* rearranged form of amorphous SiO2 with F, one impact of a neutral 25 eV Ar atom, incident along the normal, aimed at a point 0.1 Å from the highest atom, which is F, on a line that passes 0.10 Å from F 0.8 Å above the top and 1.02 Å from Si 0.4 Å below the top, slab at 0 K: r2SCAN (remark: not checked against measurements; a longer run might end differently; the slab is thin for this impact; one trajectory, not a mean; a learned potential made the glass) ΔE from the pre-impact slab and free projectile to the relaxed slab and everything that left it, at rest 4.67 eV
* (2×1)-reconstructed germanium (100) surface with one chlorine atom bonded to each dimer atom, one impact of a neutral 25 eV Ar atom, incident along the normal, on a line that passes 0.90 Å from Cl 2.0 Å above the top and 0.65 Å from Ge at the top, slab at 0 K: PBEsol on r²SCAN geometries (remark: not checked against measurements; one trajectory, not a mean) ΔE from the pre-impact slab and free projectile to the relaxed slab and everything that left it, at rest 1.48 eV
* HfO2(-111) (monoclinic, fluorinated, 18.3 F/nm²), one impact of a neutral 25 eV Ne atom, incident along the normal, on a line that passes 1.14 Å from F 1.0 Å above the top and 1.30 Å from Hf 0.5 Å below the top, slab at 0 K: r²SCAN+rVV10 on r²SCAN geometries (remark: not checked against measurements; one trajectory, not a mean) ΔE_final of the relaxed Ne-holding slab and everything that left it, at rest, relative to the untouched slab plus free Ne 2.65 eV